Computed values

compound & symmetry & system & lab value & method & remark & result \\
\hline
Hf₂ZrIr₆Pt₃ & C2/m & - & - & SevenNet-0 (machine-learned potential) & - & formation energy -0.85 eV per atom \\
SrNiGe₂ & R3̄m & - & - & r2SCAN+rVV10 & doubtful: it includes the strain energy of another functional's geometry & formation energy -0.55 eV per atom \\
Rb₂PoCl₆ & Fm3̄m & - & - & r2SCAN & - & lattice constant a 10.41 Å; density 3.484 g/cm³; mean distance to the nearest neighbour 2.844 Å \\
KRb₂VO₄ & I4̄2m & at 2.5 GPa & - & PBEsol & without LO-TO splitting & highest zone-center phonon 825 cm⁻¹ \\
Fr₂AsOCl₅ & I4mm & - & - & HSE06 & - & theoretical band gap 2.36 eV \\
HfTi₄Mn & C2/m & - & - & N12 & - & volume 16.1 Å³ per atom \\
MgTiO3 & Cmcm & - & MgTiO3 (R-3): band gap 3.7 eV (298 K) & HSE06 & - & theoretical band gap 3.51 eV \\
BaNiPF & P4/nmm & - & - & HISS & - & volume 18.9 Å³ per atom \\